Compound; System; Method; Isotropic ¹³C hyperfine coupling constant [MHz]; Dipolar part of the ¹³C hyperfine interaction, (A∥ − A_iso)/2 [MHz]; ∫(ρ↑ − ρ↓) dV over the atom's Voronoi cell [electrons]; s-orbital spin population in the atom's PAW sphere [electrons]; p-orbital spin population in the atom's PAW sphere [electrons]
4H-SiC; complex formed by B at the C position and Al at the Si position, 4H polytype, charge -1, spin 1/2, on the hexagonal site of Si and the quasi-cubic site of C, about Cs symmetry, nucleus: C with 4 Si at 1.87 to 1.91 Å, 2.98 Å from the atom with the most spin, mean of 2 alike; HSE; 16.9; 5.49; 0.051; 0.004; 0.029